compound & symmetry & case & theory & remark & result \\
\hline
Li$_2$TaNbO$_6$ & R3 & +2.25% equibiaxial strain in (0001) & HSE06@PBE & - & computed band gap 5.37 eV \\
monoclinic Co3 F12 Na1 Rb2 & C2/m, #12 & - & PBE+U & - & energy of formation -2.57 eV per atom \\
WTeMoO$_9$ & P$\bar{3}$m1 & P$\bar{3}$m1 chemical order, 100% hetero-pairs & optB86b-vdW & - & computed band gap 1.38 eV \\
cubic perovskite GeTiO$_3$ & - & - & WC+SOC & doubtful & hole mass (harmonic mean over directions) 1.726 m_e \\